Computed values

RPBE//rev-vdW-DF2 gives the reaction N2H4* + Br* → NH2NH* + HBr* on Mo(110) precovered with 5.3 Br per nm² (1.12 nm² cell) (remark: not checked against measurements; the layer rearranges into a higher form than its reference, and a lower one may exist) a reaction energy relative to isolated adsorbed species, without coadsorbate interactions of 1.01 eV.